DFT results

With rev-vdW-DF2, we obtain for copper on the iron site (Cu_Fe) in FeIr₃ [Pm3̄m] (1 in 8) an average DOS within approximately ±0.4 eV of the Fermi level of 1.301 states/eV per atom, a spin polarization near EF of 19.09 %, a total spin moment ms of the cell of 17.72 μB and a largest local spin magnetic moment μ_spin of 2.416 μB.

With DFT (r2SCAN), we obtain for antimony on the niobium site (Sb_Nb) in 211 MAX phase Nb₂AlC (1 in 16) an average DOS within approximately ±0.4 eV of the Fermi level of 0.379 states/eV per atom.